## cubic Y₂O₃ [Ia3̄], Ca-vacancy pair (Ca(Y)–V(O)), charge -1, on the Y site with 6 O at 2.28 Å, atom: Y with 5 O at 2.22 to 2.37 Å, 2.3 Å from the defect
PBEsol ΔSCF on r²SCAN geometries results
remark: such values missed their lab check, which had only other elements
core-level Y 3d binding-energy shift (relative to the same site in the perfect crystal): -0.84 eV
core-level Y 3d binding-energy shift (relative to the mean over Y's sites in the perfect crystal): -0.87 eV

## monoclinic ZrO2 [P21/c], Y on Zr's site next to interstitial F, charge -2, atom: Y with 7 O at 2.21 to 2.43 Å and 1 F at 2.43 Å, part of the defect
HSE06 ΔSCF on r²SCAN geometries results
remark: such values missed their lab check, which had only other elements
core-level Y 3d binding-energy shift (relative to Y on Zr's site at charge -1): 0.17 eV